We ran DFT (r2SCAN) on a Ga atom (bonded to 4 O; 2.43 Å from the defect) at interstitial H (charge -1; as a hydroxyl; nearest metals Ga at 2.4 Å, Zn at 2.5 Å, Zn at 2.5 Å, Zn at 2.7 Å and Ga at 2.7 Å) in non-crystalline In–Ga–Zn oxide with [In]:[Ga]:[Zn] = 1:3:2 (remark: not checked against measurements; a learned potential made the glass; metals trap two of the electrons, and in HSE06 such forms are almost never as stable as charge +1; includes a lasting rearrangement of the glass; without the cell's charged background, about 0.2 eV higher per unit of positive charge; with the core hole its sign may differ) and found that its Ga 1s binding energy shift without final-state effects, relative to the Ga average in the defect-free film is 0.31 eV and its initial-state Ga 1s core-level binding energy shift relative to the same atom in the defect-free structure is 0.43 eV.